Computed values

The reaction Hf(OtBu)4 → C16H35HfO4* + H* (by C-H scission; Hf(OtBu)4 = tetrakis(tert-butoxo)hafnium) at a full inhibitor layer of ethanol (bound by EtOH → C2H5O* + ½ H2; 5.7 per nm²), less one molecule per cell, on pristine Ru(0001) (slab cell with a surface area of 1.57 nm²) was studied in r2SCAN+rVV10 (remark: an unconfirmed saddle; the inhibitors move aside, over an unknown barrier), where its atoms-in-molecules (AIM) charge of the reacting Ru atom at the transition state equals 0.11 e, its atoms-in-molecules (AIM) charge of the reacting C atom at the transition state equals -0.17 e and its atoms-in-molecules (AIM) charge of the reacting H atom at the transition state equals -0.06 e.